Calculated properties

a-InGaZnO<sub>4</sub> at a low density of 5.24 g/cm³, O atom (bonded to 2 In and 2 Zn; 3.96 Å from the defect) at an O vacancy (charge 0; the missing O was bonded to 2 In and 2 Zn; nearest metals In at 1.5 Å, Zn at 2.3 Å, In at 2.3 Å, Zn at 3.3 Å and Ga at 3.4 Å) by LAK on r2SCAN geometries (remark: such values missed their lab check; a learned potential made the glass) -> electric quadrupole coupling constant C_Q of the O-17 nucleus 3.84 MHz